Calculated properties

| formula | space group | case | theory | remark | surface energy [J/m²] |
|---|---|---|---|---|---|
| ZrTiSn (100) surface | I4/mmm | 7.9-Å-thick slab | GAM | doubtful: it includes the strain energy of another functional's geometry | 1.9 |
| AuSn2Sb | R3m | (11-20) surface, 6.2 Å film | r2SCAN+rVV10 | doubtful: it includes the strain energy of another functional's geometry | 0.6 |
| SrCaNb2O6 | I-42m | (100) surface, 5.6 Å film | r²SCAN | - | 1.3 |
| YIrSn | Pnma | (001) surface, 15.9 Å film | HSE06 | doubtful: it includes the strain energy of another functional's geometry | 1.5 |
| Mn2Hg5 (100) surface | P4/mbm | 9.7-Å-thick slab | r2SCAN+rVV10 | doubtful: it includes the strain energy of another functional's geometry | 0.8 |
| HfZr3CN3 (110) surface | P4mm | 9.1-Å-thick slab | PBEsol | - | 1.7 |
| Mg3AuAg2 (110) surface | P4/mmm | 9.3-Å-thick slab | HSE06 | doubtful: it includes the strain energy of another functional's geometry | 0.9 |
| K2NbCl2Br4 (110) surface | C2/m | 11.7-Å-thick slab | PET-MAD-S 1.6 (machine-learned potential) | - | 0.1 |
| FeCo2 (001) surface | C2/m | 11.9-Å-thick slab | PET-OMat-S (machine-learned potential) | - | 2.7 |
| Sr2LuNbO6 (010) surface | P21/c | 8.7-Å-thick slab | r2SCAN+D3(BJ) | - | 1.5 |
| Ti3VC2Sb2 (11-20) surface | P3m1 | 4.8-Å-thick slab | r2SCAN+SOC | doubtful: it includes the strain energy of another functional's geometry | 1.8 |
| SrZn2Al2 (100) surface | I4/mmm | 8.4-Å-thick slab | PBEsol | - | 1.1 |
| Fe2P2O7 | C2/m | (010) surface, 8.0 Å film | MACE-MPA-0 (machine-learned potential) | doubtful: the cells may differ in a second way, such as a distortion that only some of them made, so their differences needn't come from the stated change | 0.8 |
| YCuS2 (001) surface | P212121 | 6.2-Å-thick slab | PBEsol | - | 0.6 |
| Zr4NiCu (101) surface | P4/mcc | 8.0-Å-thick slab | r²SCAN | - | 1.8 |
| ZrTi5 (10-10) surface | P-62m | 4.4-Å-thick slab | LDA | doubtful: it includes the strain energy of another functional's geometry | 2.2 |